First-principles data

DFT-r2SCAN predicts that a free-standing 2.31 nm thick (111) film of TiAl [P4/mmm] (indices of the four-atom cell, 10 atomic layers) (remark: a lower magnetic state may have been missed; magnetic here, unlike the bulk, perhaps spuriously; functionals differ widely on its moments) has a density of states at the Fermi level of 0.678 states/(eV atom).
DFT-r2SCAN predicts that a Ca dopant on an Al site adjacent to a missing O atom in α-aluminum oxide [R-3c] (charge state +1) has a Bader charge of O (mean over 2 atoms 2.4 Å from the defect's centre) of -1.63 e, a Bader charge of Al (one atom 2.5 Å from the defect's centre) of 2.48 e, a Bader charge of O (one atom 2.5 Å from the defect's centre, the lower in value of 2 sorts there) of -1.68 e, a Bader charge of O (mean over 2 atoms 2.5 Å from the defect's centre, the higher in value of 2 sorts there) of -1.61 e, a Bader charge of Al (one atom 2.6 Å from the defect's centre) of 2.46 e and a Bader charge of O (one atom 2.6 Å from the defect's centre) of -1.67 e.
HSE06-D3(BJ)//r2SCAN+rVV10 gives the reaction O-TiCl3* + H2O → O-TiCl2(OH)* + HCl (co-reactant's ligand exchange; following O-H* + TiCl4 → O-TiCl3* + HCl; the grafted Ti is bonded to two O and one OH of the surface) on hydroxylated monoclinic-phase ZrO2(001) at 7.5 bridging OH per nm² (calculated in a cell of 1.07 square nanometers) (remark: not checked against measurements) an adsorption energy before reaction (negative if bound) of -1.21 eV, a reaction energy (from the separated reactants to the separated products) of 0.47 eV, a reaction energy (from the separated reactants to the separated products, at the best site found) of 0.02 eV, a reaction energy (from the separated reactants to the adsorbed products, before desorption) of -0.19 eV and a desorption energy of the gaseous product of 0.66 eV.
DFT-r2SCAN gives an O atom (bonded to 1 In and 3 Zn; 3.78 Å from the defect) at interstitial H (charge -1; as a hydroxyl; nearest metals Zn at 2.5 Å, Zn at 2.5 Å, Zn at 2.5 Å, Zn at 2.8 Å and Ga at 3.2 Å) in amorphous In-Ga-Zn-O (In:Ga:Zn = 1:1:4) (remark: not checked against measurements; a learned potential made the glass; it may ionize in a larger cell; metals trap two of the electrons, and in HSE06 such forms are almost never as stable as charge +1; without the cell's charged background, about 0.2 eV higher per unit of positive charge; with the core hole its sign may differ) an initial-state O 1s binding-energy shift (relative to its element's mean in the defect-free film) of 0.50 eV and an initial-state O 1s binding-energy shift (relative to the same atom without the defect) of 0.10 eV.
DFT-r2SCAN predicts that Cu on Zn's site next to a vacancy of Zn in wurtzite ZnO [P63mc] (net spin 2 μB at charge -1 and 1 μB at charge -2, in a metastable form at charge -1) (remark: such values missed their lab check) has an emission width at 0 K (hole capture at charge -2) of 0.31 eV.
rev-vdW-DF2 predicts that dmap adsorbed on Al/Ni-terminated NiAl(110) precovered with 5.3 Al(CH3) per nm² (0.94 nm² cell, dmap: 1-dimethylamino-2-propoxide) (remark: this method missed its lab check on clean surfaces; an adsorbed state may be short-lived) has a formation energy (against CH4(g), H2O(g), NH3(g) and H2(g)) of 3.99 eV and a change in adsorption energy from the clean surface (positive if weaker) of 1.03 eV.
HSE06 on r2SCAN geometries predicts that a Zn atom (bonded to 4 O and 1 H; to 4 O without the defect; 1.89 Å from the defect) at interstitial H (charge -1; as H on metal; nearest metals Ga at 1.6 Å, Zn at 1.9 Å, Zn at 3.1 Å, In at 3.2 Å and In at 3.3 Å) in amorphous In-Ga-Zn oxide (In:Ga:Zn = 2:1:3) (remark: such values missed their lab check; a learned potential made the glass; usually not the lowest form at this charge; includes a lasting rearrangement of the glass) has a quadrupole coupling C_Q of ⁶⁷Zn of 13.2 MHz.
ωB97X-D3(BJ) predicts that the transition state of the gas-phase silylation MoO2(acac)2 + SiHCl3 → MoO2(SiCl3)(acac) + Hacac (singlet path; Hacac: acetylacetone (enol), acac: acetylacetonate) has a Mo-O distance (breaking bond) of 2.04 Å, a Mo-O Mayer bond order (breaking bond) of 0.56, a H-Si distance (breaking bond) of 1.79 Å, a H-Si Mayer bond order (breaking bond) of 0.43, a Mo-Si distance (forming bond) of 2.87 Å and a Mo-Si Mayer bond order (forming bond) of 0.45.
DFT-r2SCAN predicts that an O atom (bonded to 1 In and 2 Ga; 3.91 Å from the defect) at interstitial H (charge +1; as a hydroxyl; nearest metals Ga at 2.4 Å, Zn at 2.4 Å, Zn at 2.6 Å, In at 2.6 Å and In at 2.7 Å) in amorphous In-Ga-Zn-O (In:Ga:Zn = 3:2:1) (remark: not checked against measurements; a learned potential made the glass; without the cell's charged background, about 0.2 eV higher per unit of positive charge; with the core hole its sign may differ) has an initial-state O 1s binding-energy shift (relative to its element's mean in the defect-free film) of -0.40 eV and an initial-state O 1s binding-energy shift (relative to the same atom without the defect) of 0.10 eV.
r2SCAN ΔSCF predicts that an O atom (neighbours Ga at 1.90 Å (which has 5 O), In at 2.12 Å (5 O), In at 2.14 Å (5 O); 2.47 Å from the defect) at interstitial H (charge -1; as H on metal; nearest metals Ga at 1.6 Å, In at 2.1 Å, Ga at 2.8 Å, Ga at 2.8 Å and Ga at 2.8 Å) in amorphous indium gallium oxide with an atomic In:Ga ratio of 1:2 (remark: not checked against measurements; a learned potential made the glass; usually not the lowest form at this charge; without the cell's charged background, about 0.2 eV higher per unit of positive charge) has a core-level O 1s binding-energy shift (relative to its element's mean in the defect-free film) of -0.74 eV.
scalar-relativistic CCSD(T) predicts that an isolated pair of neutral Tc and Re atoms (lowest electronic state found, head-on collision, by centre-of-mass energy) (remark: not checked against measurements; lacks spin-orbit coupling, which matters here; less sure, as one determinant describes the pair poorly) has a distance of closest approach (at 1 eV) of 1.711 Å, a distance of closest approach (at 3 eV) of 1.655 Å and a distance of closest approach (at 10 eV) of 1.535 Å.
r2SCAN-D4//ωB97X-D3(BJ) gives the gas-phase abstraction Sc(N(CH3)2)3 + H → Sc(CH3NCH2)(N(CH3)2)2 + H2 (remark: the same calculation in ωB97M-V missed its lab check on activation energies) an activation enthalpy at 298 K (from separated reactants, doublet path) of -66.1 kJ/mol.
PBEsol ΔSCF on r2SCAN geometries gives a F dopant on an O site adjacent to a Zr dopant on an Y site in cubic yttria [Ia-3] (charge 0, on the Y site with 6 O at 2.25 to 2.33 Å, atom: F with 3 Y at 2.25 to 2.38 Å and 2 O at 2.80 to 2.86 Å, part of the defect) (remark: such values missed their lab check, which had only other elements; less sure, as charge may have moved towards the hole) a core-level F 1s binding-energy shift (relative to F on O's site at charge +1) of -0.98 eV.
rev-vdW-DF2 gives a 6-atom Zn cluster on monolayer MoSe2 (lowest form found, unreacted with the surface) (remark: the same calculation in r2SCAN+rVV10 missed its lab check; a larger cell may hold a lower, longer shape) a binding energy per atom against isolated adatoms (positive if bound) of 0.21 eV, an energy to detach one atom as an isolated adatom of 0.45 eV, an energy per atom relative to the bulk metal of 0.73 eV, a binding energy per atom against free atoms (positive if bound) of 0.37 eV, an energy to split into adsorbed clusters of 4 and 2 atoms of 0.61 eV and an energy to split into adsorbed clusters of 3 and 3 atoms of 0.51 eV.
G0W0@ωB97X-D3(BJ)//ωB97X-D3(BJ) gives gaseous InCl2(OPh) (name: dichloro(phenoxo)indium) (remark: not checked against measurements) a binding energy of occupied level 8 (counted from the highest, with levels of like energy grouped) of 14.0 eV, a binding energy of occupied level 9 (counted from the highest, with levels of like energy grouped) of 14.5 eV, a binding energy of occupied level 10 (counted from the highest, with levels of like energy grouped) of 14.6 eV, a binding energy of occupied level 11 (counted from the highest, with levels of like energy grouped) of 15.1 eV, a binding energy of occupied level 12 (counted from the highest, with levels of like energy grouped) of 15.7 eV and a binding energy of occupied level 13 (counted from the highest, with levels of like energy grouped) of 16.4 eV.
r2SCAN+rVV10 gives the band of the antisymmetric Hf-O stretch of O bonded to C and Hf (mixed with the O-C stretch of CH3 bonded to O; one mode per cell) at the reacting site before the step O-H* + O-Hf(OMe)3* → (O)2Hf(OMe)2* + MeOH (earlier: Hf(OMe)4 monomer binds at O-H and loses OMe as MeOH) on amorphous SiO2 with 4.1 OH per nm² (1.5 nm² cell) (remark: not checked against measurements; one small patch, and a learned potential made the glass; less sure, as it couples to atoms that were held) an infrared intensity (per cell, field normal to the surface) of 17 km/mol.